Calculated properties

crystal; case; functional; remark; net atomic charge of the reacting Si in the TS from Bader analysis [e]; net atomic charge of the reacting C in the TS from Bader analysis [e]; net atomic charge of the reacting F in the TS from Bader analysis [e]; net atomic charge of the reacting N in the TS from Bader analysis [e]
a-SiO2 with 4.1 Si-CH3 groups/nm²; etch step (*O)3Si(CH3) + HF(g) + NH3(g) → (*O)3SiF + CH4(g) + NH3(g) (HF replacing CH3, with NH3 as the proton's relay), at the Si that starts bonded to O at 1.62, O at 1.64, O at 1.67 and C at 1.85 Å, whose 1.85 Å bond breaks, 1.45 nm² cell; r2SCAN+rVV10; "one patch of a glass that a learned potential made; one site of one small amorphous model; charges from the smooth valence density"; 3.17; -0.61; -0.87; -1.25